Q: What does r²SCAN give for monoclinic TiZrCa$_{2}$O$_{6}$ (P2$_{1}$/c, monoclinic)?
A: The d$_{NN}$(Ti–O) is 1.97 Å, the d$_{NN}$(Zr–O) is 2.09 Å and the d$_{NN}$(Ca–O) is 2.33 Å.

Q: What does r²SCAN give for tetragonal Zn$_{3}$Au$_{4}$La$_{2}$Ge (P$\bar{4}$m2, tetragonal)?
A: The Ge quadrupolar coupling magnitude is 23.0 MHz and the highest-frequency Ge NQR line is 3.83 MHz.

Task: estimate the r²SCAN result for trigonal AlInSrGe$_{2}$ (P3m1, trigonal).
Answer: solar energy absorption of an opaque layer 55 %, light transmittance τ$_{v}$ of a 10 nm layer 21 %, hyperbolic bandwidth 0.00 eV and mean interband ε″ (800–2500 nm) 2.8

Task: estimate the r2SCAN+rVV10 result for rhombohedral Sn$_{2}$PbI$_{6}$ (R$\bar{3}$m, rhombohedral).
Answer: atomic volume 41.2 Å³/atom

Task: estimate the r²SCAN result for Mg2Rh5SiB2 (P4/mbm).
Answer: product of resistivity and electron mean free path along the least favourable axis 36.7 ×10⁻¹⁶ Ω m²

Task: estimate the r²SCAN result for BaNi2P2Sr (P-3m1).
Answer: light transmittance τ$_{v}$ of a 10 nm layer 51 %, hyperbolic bandwidth 0.57 eV and mean interband ε″ (800–2500 nm) 14

Task: estimate the r²SCAN result for monoclinic NaLiAl$_{4}$Si$_{2}$O$_{12}$H$_{2}$ (C2, monoclinic).
Answer: d$_{NN}$(H–O) 0.96 Å, d$_{NN}$(Si–O) 1.62 Å, d$_{NN}$(Al–O) 1.74 Å, d$_{NN}$(Li–O) 2.07 Å and d$_{NN}$(Na–O) 2.44 Å

Task: estimate the r²SCAN result for orthorhombic Zn$_{5}$Ti$_{2}$Ge (Pbam, orthorhombic).
Answer: formation energy -0.33 eV/atom

Task: estimate the r²SCAN result for monoclinic IrY$_{2}$Ge$_{2}$ (C2/m, monoclinic).
Answer: ω$_{p}$ 2.91 eV, square root of the mean-square Fermi velocity 4.17 ×10⁵ m/s, ρ$_{0λ}$ product 26.2 ×10⁻¹⁶ Ω m², ħω_p,min 2.40 eV, largest intraband plasma frequency 3.59 eV and resistivity–mean free path product along the best axis 19.9 ×10⁻¹⁶ Ω m²

Task: estimate the r²SCAN result for monoclinic Ir$_{6}$Ni$_{5}$Cr (C2/m, monoclinic).
Answer: magnetic moment on the chromium atom -1.91 μ_B

Task: estimate the HSE result for monoclinic CeBrCl$_{2}$ (P2$_{1}$/m, monoclinic).
Answer: theoretical direct band gap 4.62 eV

Task: estimate the r²SCAN result for rhombohedral AlGa$_{2}$RhSc$_{4}$ (R$\bar{3}$m, rhombohedral).
Answer: product of resistivity and electron mean free path along the least favourable axis 20.3 ×10⁻¹⁶ Ω m²

Q: What does r2SCAN+U give for orthorhombic BaMnO$_{4}$B (Pnma, orthorhombic)?
A: The second-order elastic constant C$_{44}$ is 67.1 GPa, the second-order elastic constant C$_{55}$ is 34.8 GPa and the second-order elastic constant C$_{66}$ is 19.1 GPa.

Q: What does r2SCAN+U give for La8CuMn7O24 (P4/mmm)?
A: The density of electronic states at ε$_{F}$ is 0.077 per eV per atom.

Task: estimate the r2SCAN+U result for tetragonal IrFe$_{3}$Sr$_{4}$O$_{12}$ (P4/m, tetragonal).
Answer: in-plane (ab) hole effective mass 1.3 mₑ and m$_{h}$* (∥ c) 0.48 mₑ

Q: What does r²SCAN give for trigonal Ni$_{2}$NbP$_{2}$ (P$\bar{3}$m1, trigonal)?
A: The 450 nm reflectance is 50 %, the 550 nm reflectance is 53 %, the 633 nm reflectance is 56 % and the 650 nm reflectance is 56 %.

Task: estimate the r2SCAN+rVV10 result for orthorhombic ZrCaSe$_{3}$ (Pnma, orthorhombic).
Answer: formation energy -1.81 eV/atom

Task: estimate the r²SCAN result for tetragonal GaAuRhBa$_{2}$ (P4/nmm, tetragonal).
Answer: V$_{zz}$(Rh) 3.94 ×10²¹ V/m², electric field gradient asymmetry η at the rhodium nucleus 0.00, V$_{zz}$(Ga) 1.97 ×10²¹ V/m², electric field gradient asymmetry η at the gallium nucleus 0.00, Ga quadrupolar coupling magnitude 8.14 MHz and highest-frequency Ga NQR line 4.07 MHz

Task: estimate the r²SCAN result for YCr5Fe7 (Imm2).
Answer: nearest-neighbour Cr–Cr distance 2.35 Å, nearest-neighbour Fe–Fe distance 2.39 Å, d$_{NN}$(Cr–Fe) 2.48 Å and d$_{NN}$(Y–Fe) 3.02 Å

Task: estimate the r2SCAN+rVV10 shifted to the HSE06 gap result for triclinic RhPS$_{4}$ (P$\bar{1}$, triclinic).
Answer: theoretical onset energy in excess of the band gap E$_{g}$ 0.14 eV, direct absorption onset at α = 10 μm⁻¹ 2.59 eV, absorption coefficient at 589 nm from direct transitions 0.00 per μm and maximum theoretical PV efficiency for a 0.5-micrometer-thick absorber (direct absorption only) 16.2 %

Q: What does r²SCAN give for tetragonal GaHfIr$_{2}$ (I4/mmm, tetragonal)?
A: The bare intraband plasma frequency ħω_p is 5.61 eV, the lowest principal unscreened plasma frequency is 2.39 eV, the position of the lowest plasmon resonance is 15.61 eV, the solar energy absorption of an opaque layer is 44 %, the light transmittance τ$_{v}$ of a 10 nm layer is 26 % and the hyperbolic bandwidth is 1.45 eV.

Task: estimate the r²SCAN result for orthorhombic AlCu$_{14}$Co (Amm2, orthorhombic).
Answer: mean Bader effective charge Q$_{B}$ of Co -0.30 e, mean Bader effective charge Q$_{B}$ of Cu -0.10 e and mean Bader effective charge Q$_{B}$ of Al 1.72 e

Q: What does r²SCAN give for tetragonal AuMn$_{2}$Ti$_{3}$ (P4/mmm, tetragonal)?
A: The mean atoms-in-molecules (AIM) basin volume for Ti is 11.3 Å³, the mean atoms-in-molecules (AIM) basin volume for Mn is 17.7 Å³ and the mean atoms-in-molecules (AIM) basin volume for Au is 23.2 Å³.

Q: What does r2SCAN+rVV10 give for Ta2CTe2 (R-3m)?
A: The K$_{0}$ is 60 GPa.